Crystal	Case	Method	Remark	Atomic s spin population ρ_s in the PAW sphere [electrons]
amorphous indium gallium zinc oxide with an atomic ratio of In:Ga:Zn = 2:1:2	H atom (neighbours Ga at 1.68 Å (which has 4 O), Ga at 1.89 Å (4 O); nearest O at 2.56 and 2.60 Å) at an O vacancy holding one H (charge 0; as H on metal; the missing O was bonded to 2 In and 1 Ga; nearest metals Ga at 1.6 Å, In at 1.7 Å, Ga at 3.3 Å, In at 3.4 Å and Zn at 3.5 Å)	LAK on r²SCAN geometries	a learned potential made the glass; it may ionize in a larger cell; this form is never the stable one in HSE06	0.023